First-principles data

NiAs3 (Im-3, No. 204), at the lattice parameters of NiP3 by DFT (PBEsol) -> mean nearest-neighbour distance 2.203 Å, mean distance d_avg of the 4 nearest atoms from the As site 2.290 Å
fcc Ni by DFT (PBE) -> Debye temperature from elastic constants 494.8 K; vs measured: Debye temperature 440 K (calorimetric, low-temperature limit)
ordered Sn0.25Ge0.5Si0.25O2 (Cmm2, No. 35) by DFT (PBEsol) -> G_Hill 130.0 GPa, Young's modulus (Voigt–Reuss–Hill average) 328.7 GPa, hole conductivity effective mass (directional harmonic mean) 1.332 m0
CoAgO2 (P4/mmm, No. 123) by DFT (PBE) (remark: not the ground state) -> theoretical band gap E_g 0.00 eV
anatase HfO2, applied [110]–[001] shear of +1.2% by PET-OMat-S+D3(BJ) (machine-learned potential) -> strain energy 0.181 meV atom⁻¹, shearing stress (τ) 0.327 GPa
YRe2SiC (Cmcm), at 4 GPa by PW91 -> average DOS within approximately ±0.2 eV of the Fermi level 0.434 states/eV per atom
NaNiO2 (P-1), on the lattice of NaMnO2 by DFT (PBEsol) (remark: doubtful: the gap is so narrow that the bands may be crossed or inverted) -> theoretical band gap E_g 0.07 eV
Pt2Fe2HfMg (Imm2, No. 44), (001) in-plane biaxial strain of -1% by DFT (PBE) -> magnetic moment 0.79 μB/atom
NaLiMn2O4 (P2) by HSEsol -> theoretical band gap E_g 3.20 eV
AlMgNi6C2 (P4/mmm, No. 123), at a pressure of 10 GPa by r2SCAN meta-GGA -> average DOS within approximately ±0.2 eV of the Fermi level 0.495 states/eV per atom
Nb4C3 (R-3m, No. 166), -0.5% strain applied along the [11-20] axis by MEAM (force field) (remark: doubtful: the cells may differ in a second way, such as a distortion that only some of them made, so their differences needn't come from the stated change) -> cell volume per atom 12.9 Å^3/atom
AlInO3 (C2/m, No. 12) by DFT (PBE) -> m_e* 0.24 m0